Computed values

A Ga atom (bonded to 4 O; 3.40 Å from the defect) at interstitial H (charge -1; as H on metal; nearest metals In at 1.8 Å, In at 2.0 Å, In at 3.3 Å, Zn at 3.4 Å and Ga at 3.4 Å) in InGaZnO4 in a low-density amorphous state at 5.53 g/cm³ was studied in DFT (r2SCAN) (remark: not checked against measurements; a learned potential made the glass; usually not the lowest form at this charge; without the cell's charged background, about 0.2 eV higher per unit of positive charge; with the core hole its sign may differ), where its initial-state Ga 1s binding-energy shift (relative to its element's mean in the defect-free film) equals -0.54 eV and its initial-state Ga 1s binding-energy shift (relative to the same atom without the defect) equals -0.18 eV.